First-principles data

Compound & Symmetry & System & Theory & Result \\
\hline
CdInAlO4 & R3m & - & DFT (PBE) & hole effective mass (harmonic mean over directions) 2.758 m_0; Hill-averaged shear modulus G_H 38.89 GPa; E_Hill 107.4 GPa; second-order elastic constant C11 204.0 GPa; second-order elastic constant C12 109.6 GPa \\
MoSe2 (molybdenum diselenide) & - & nanosheet & DFT (PBEsol) & E_vac − E_VBM 5.35 eV \\
ordered Sn0.1Ge0.1Si0.8C & C222, No. 21 & - & DFT (PBE) & mean atomic volume 11.2 Å³ per atom \\
stannite CCoTS & - & substitutional iron impurity at the cobalt site (Fe(Co)), 1 in 4 & WC & calculated energy of the lowest unoccupied state relative to the highest occupied state 0.000 eV \\